Formula & Space group & System & Functional & Remark & Result \\
\hline
ligand-exchange pathway from MoO2Br2 + Ga(CH3)3 to MoO2(CH3)Br + Ga(CH3)2Br in the gas phase & - & - & ωB97X-D3(BJ) & - & interatomic distance R(Mo-C) of the newly created bond in the first product 2.09 Å; BO_Mayer(Mo–C) of the new bond in product 1 1.07; Hirshfeld partial charge on the Mo atom of the first product 0.86 e; Ga-Br distance (new bond, second product) 2.31 Å; Ga-Br Mayer BO (bond formed, product 2) 1.02; q_Hirshfeld(Ga) in product 2 0.50 e \\
the product complex of the gas-phase protolysis Cu(P(CH3)3)Cp + HCl → Cu(P(CH3)3)Cl + CpH & - & singlet & r²SCAN-D4//ωB97X-D3(BJ) & not checked against measurements & enthalpy relative to the separated reactants at 298 K -99.5 kJ/mol \\
cubic ZnTe & F-43m, cubic & Te vacancy (V_Te), total magnetic moment 1 μB for q = +1 and 0 μB for q = 0 & DD-r²SCAN & one charge is never the lowest (negative U); such values missed their lab check & vertical PL energy, conduction band electron captured by the defect at q = +1 0.43 eV; vertical hole photoionization energy of the defect in charge state +1 2.06 eV \\
amorphous InGaZnO_x (In/Ga/Zn molar ratio 2/1/1) & - & O atom (bonded to 1 In, 1 Ga and 1 Zn; 3.76 Å from the defect) at an O vacancy holding one H (charge -1; as H on metal; the missing O was bonded to 3 In and 1 Zn; nearest metals In at 1.8 Å, In at 2.1 Å, Zn at 2.2 Å, In at 2.3 Å and Ga at 3.2 Å) & r2SCAN & not checked against measurements; a learned potential made the glass; it may ionize in a larger cell; metals trap two of the electrons, and in HSE06 such forms are almost never as stable as charge +1; without the cell's charged background, about 0.2 eV higher per unit of positive charge; with the core hole its sign may differ & initial-state O 1s core-level binding energy shift relative to the O average in the defect-free film -0.40 eV; initial-state O 1s core-level binding energy shift relative to the same atom in the defect-free structure -0.06 eV \\
amorphous Si3N4 with 4.3 NH2 and 4.3 NH per nm² & - & etch step (*N)SiF3 + HCl(g) → *NH + SiClF3(g) (HCl breaking the last Si-N back bond; once the site has reacted with 2 HF), at the Si that starts bonded to F at 1.57, F at 1.58, F at 1.59 and N at 1.68 Å, whose 1.68 Å bond breaks, 1.16 nm² cell & r²SCAN+rVV10 & this method missed its lab check on barriers; a higher saddle may lie on the way; a proton is already shared or passed in the adsorbed state; its edge-sharing tetrahedra may be unusually reactive; one patch of a glass that a learned potential made; one site of one small amorphous model; the reference surface relaxed to a lower form; the surface is metastable, as it has a lower form & reaction barrier measured from the adsorbed initial state 3.23 eV \\
reaction Co(iPr-amd)2* → Co(CH3CH(CH3)NC(CH2)NCH(CH3)CH3)(iPr-amd)* + H* on Si-terminated CoSi2(111) precovered with 4.0 I per nm² & - & 1.49 nm² cell, iPr-amd: N,N'-diisopropylacetamidinate & optB88-vdW//rev-vdW-DF2 & the same calculation in rev-vdW-DF2 missed its lab check on clean surfaces' barriers; any barrier to entering the layer is left out & E_a,app (from the gas-phase reactant) -0.27 eV \\
gaseous ZnCl(OtBu) & - & name: (tert-butoxo)chlorozinc & binary-encounter-Bethe (BEB) theory on G0W0 levels//ωB97X-D3(BJ) & this method missed its lab check & peak electron-impact total ionization cross section (TICS) 19.0 Å² \\
Hf(NEtMe)4 adsorbed on bare Al(111) & - & non-dissociative adsorption, θ = 0.69 nm⁻² & r²SCAN+rVV10 & - & change in work function on adsorption (ΔΦ) -1.28 eV \\
amorphous In-Zn oxide (In:Zn = 5:1) & - & In atom (neighbours O at 2.08, 2.09, 2.12, 2.17 and 2.19 Å; nearest metal Zn at 3.26 Å; 2.47 Å from the defect) at an O vacancy (charge +2; the missing O was bonded to 3 In; nearest metals In at 2.5 Å, In at 2.6 Å, In at 2.6 Å, In at 3.4 Å and In at 3.4 Å) & r2SCAN & not checked against measurements; a learned potential made the glass; without the cell's charged background, about 0.2 eV higher per unit of positive charge; with the core hole its sign may differ & initial-state In 1s core-level binding energy shift relative to the In average in the defect-free film 0.25 eV; initial-state In 1s core-level binding energy shift relative to the same atom in the defect-free structure 0.52 eV \\
reaction MoCp2Cl2(g) + 10/9 O3(g) → Mo(s) + 4/3 CpH(g) + 10/3 CO(g) + 2 HCl(g) & - & - & RPBE//rev-vdW-DF2 & this method missed its lab check, putting depositions too far uphill & electronic reaction energy ΔE_r -4.34 eV; reaction free energy ΔG(T = 200 °C, p_i = 1 bar for each gas) -8.25 eV; reaction free energy ΔG(T = 300 °C, p_i = 1 bar for each gas) -8.97 eV; reaction free energy ΔG(T = 400 °C, p_i = 1 bar for each gas) -9.69 eV \\
amorphous Ga2O3 & - & O atom (bonded to 3 Ga; 2.55 Å from the defect) at an O vacancy (charge +2; the missing O was bonded to 3 Ga; nearest metals Ga at 2.4 Å, Ga at 2.5 Å, Ga at 2.7 Å, Ga at 3.1 Å and Ga at 3.7 Å) & r2SCAN & such values missed their lab check; a learned potential made the glass; includes a lasting rearrangement of the glass & C_Q(¹⁷O) 6.67 MHz; EFG asymmetry parameter η 0.08 \\
hydroxylated α-cristobalite SiO2(101) (single silanols, 4.9 OH/nm²) & - & reaction O-Sn(NMe2)3* + N2H4 → O-Sn(NMe2)2(NHNH2)* + HNMe2 (co-reactant's ligand exchange; following O-H* + Sn(NMe2)4 → O-Sn(NMe2)3* + HNMe2; the grafted Sn is bonded to one O of the surface), lateral cell size 1.63 nm² & HSE06-D3(BJ)//r²SCAN+rVV10 with a ωB97M-V cluster correction & not checked against measurements & E_ads before reaction (negative = bound) -0.78 eV; final-state energy with the by-product desorbed, referenced to the isolated reactants -0.07 eV; pre-desorption reaction energy E_rxn (vs. separated reactants) -0.68 eV; desorption energy of the gas-phase product 0.61 eV \\
rutile MgF2 & - & Ag substituting for Mg (Ag_Mg) & r2SCAN & this charge state isn't settled & d_min(Ag–F), q = -1 2.24 Å; displacement of Ag from the lattice site in charge state -1 0.03 Å \\
elementary step Si3H8* ⟶ SiH3SiH2* + SiH3* on Mo3Si(110) (Si termination) precovered with 3.0 CO/nm² & - & lateral cell area: 1.35 nm² & RPBE//rev-vdW-DF2 & it may split as it lands & E_a from the adsorbed reactant 0.39 eV \\
the gas-phase protolysis SiH(OCH3)3 + H2 → SiH2(OCH3)2 + CH3OH & - & - & ωB97M-V//ωB97X-D3(BJ) & - & Eckart κ(T) for the highest transition state at T = 100 °C 2.6; Eckart κ(T) for the highest transition state at T = 200 °C 1.7; Eckart κ(T) for the highest transition state at T = 300 °C 1.4; Eckart κ(T) for the highest transition state at T = 400 °C 1.3 \\
monoclinic ZrO2 & P21/c, monoclinic & La substituting for Zr neighboring an O vacancy (La_Zr–V_O), charge -2, spin 1/2, on the O site with 3 Zr at a mean 2.09 Å, about C1 symmetry, nucleus: La with 7 O at 2.26 to 3.16 Å, part of the defect, 3.57 Å from the atom with the most spin & PBEsol on HSE06 geometries & - & integrated spin magnetization in the atom's Voronoi volume 0.033 electrons \\